Crystal  Symmetry  Case  Method  Remark  Surface energy [J/m²]
orthorhombic BeCd₂SeTe₂(010)  Imm2, orthorhombic  t_film = 8.5 Å  r²SCAN+D3(BJ)  doubtful: it includes the strain energy of another functional's geometry  0.43
tetragonal MgWRh₂(110)  P4/mmm, tetragonal  t_film = 4.0 Å  PET-OMat-S (machine-learned potential)  -  2.22
tetragonal La₂AsSe(001)  I4₁/amd, tetragonal  t_film = 12.1 Å  DFT-PBEsol  -  0.64
Au5CuSn6  P-31m  (11-20) surface, 3.7 Å film  DFT-HSE06  doubtful: it includes the strain energy of another functional's geometry  0.51
tetragonal VFeGa(110)  I4mm, tetragonal  t_film = 10.0 Å  DFT-HSE06  doubtful: it includes the strain energy of another functional's geometry  1.92
orthorhombic La₂Cu₂O₅(100)  Pbam, orthorhombic  t_film = 8.1 Å  DFT-HSE06  doubtful: it includes the strain energy of another functional's geometry  1.44
monoclinic InSnI₃(110)  C2/m, monoclinic  t_film = 8.6 Å  DFT (LDA)  doubtful: it includes the strain energy of another functional's geometry  0.22
monoclinic MnTiVS₄(010)  Cm, monoclinic  t_film = 6.5 Å  DFT-PBEsol  doubtful  0.90
Cd3S2Te  Imm2  (010) surface, 19.3 Å film  DFT-HSE06  -  0.40
Nb4AlSiC2  P-6m2  (11-20) surface, 7.8 Å film  MS1  doubtful: it includes the strain energy of another functional's geometry  2.57
trigonal CaAu₂AgAl₂(112̄0)  P3̄m1, trigonal  t_film = 6.6 Å  DFT-HSE06  doubtful: it includes the strain energy of another functional's geometry  1.06
tetragonal Ag₄Al(101)  I4/m, tetragonal  t_film = 10.2 Å  MACE-MPA-0 (machine-learned potential)  -  0.93
Ta5Mo4Co  P4/mmm  (110) surface, 9.0 Å film  MACE-MPA-0 (machine-learned potential)  -  2.61
tetragonal MgAg₂TiS₄(100)  I4̄, tetragonal  t_film = 8.5 Å  DFT-PBEsol  -  0.49
SrMg2As2  P-3m1  (10-11) surface, 6.8 Å film  PET-OMAD-S (machine-learned potential)  -  0.51
tetragonal MnAu₃(100)  I4/mmm, tetragonal  t_film = 8.0 Å  PET-OMat-S (machine-learned potential)  -  1.00
monoclinic Pt₅Cu₇(010)  C2/m, monoclinic  t_film = 12.1 Å  BEEF-vdW  doubtful: it includes the strain energy of another functional's geometry  1.57
tetragonal Zr₂MoAu(110)  P4/mmm, tetragonal  t_film = 9.6 Å  DFT-HSE06  doubtful: it includes the strain energy of another functional's geometry  1.91
orthorhombic VNi₃(100)  Pmmn, orthorhombic  t_film = 6.1 Å  MEAM (force field)  -  1.99
trigonal TiSi₂C₃(112̄0)  P3m1, trigonal  t_film = 7.8 Å  vdW-DF3-opt1  doubtful: it includes the strain energy of another functional's geometry  2.50
SrMgZn2Si2  P-3m1  (11-20) surface, 6.3 Å film  DFT-HSE06  doubtful: it includes the strain energy of another functional's geometry  0.87
V3P  I-4  (110) surface, 13.1 Å film  PET-OMat-S (machine-learned potential)  -  2.16
YScN2  C2/m  (010) surface, 9.9 Å film  PET-MAD-S 1.6 (machine-learned potential)  -  2.31
Hf2AsP  R3m  (11-20) surface, 9.1 Å film  DFT-HSE06  doubtful: it includes the strain energy of another functional's geometry  1.88